r²SCAN+rVV10 predicts that one CO2 molecule on a substrate-free single-layer h-BN nanosheet with a triangular N-centered tetravacancy lined by 6 O atoms in place of the original rim atoms (translocation transition state) has a mean outward in-plane relaxation of the nearest atoms around the opening, away from the guest of 0.03 Å, a displacement of the most displaced sheet atom of 0.18 Å, a membrane deformation energy of 0.05 eV and a net spin magnetisation of 0.00 μ_B.
r²SCAN+rVV10 predicts that one O2 molecule on free-standing single-layer graphene with one O-substituted nanopore (six C atoms of one ring removed, 6 edge C → O) (translocation transition state) has a mean outward in-plane relaxation of the nearest atoms around the opening, away from the guest of 0.01 Å, a displacement of the most displaced sheet atom of 0.01 Å, a membrane deformation energy of 0.00 eV and a net spin magnetisation of 2 μ_B.